DFT results

B3LYP-D4/C-PCM with no outer waters gives the [SiF2(OH)2] species in an aqueous medium (tetrahedral, singlet) a Si-F distance of 1.599 Å and a Si–O distance to the hydroxido ligand of 1.606 Å.